Simulation summary

BAlAsSb (11-20) surface (space group R3m), 3.8 Å film
functional: DFT-PBEsol
electron affinity: 4.07 eV